Formula, Case, Functional, Remark, Net Ru growth per cycle (300 °C) [atoms/nm²], Net Ru growth per cycle (400 °C) [atoms/nm²]
Ru(DMBD)(CO)3/NH3 thermal ALD of Ru on Ru(0001) with an additional H2 pulse at the end of each cycle, "doses: 10 Pa for 2 s then 100 Pa for 10 s then 100 Pa for 10 s, with 5 s purges, dmbd: 2,3-dimethylbutadiene", a mean-field microkinetic model on r²SCAN+rVV10//rev-vdW-DF2 (worse than guessing on published processes), "this model missed its lab check; the model has no sink for the precursor's carbon, so any that stays limits growth; self-limited growth", 2.2, 2.6